Simulation summary

Co3 Ge2 (Pmma) by r²SCAN+DMFT at 600 K with a fixed double counting -> resistivity change with the assumed scattering rate scaled by 0.1 51 %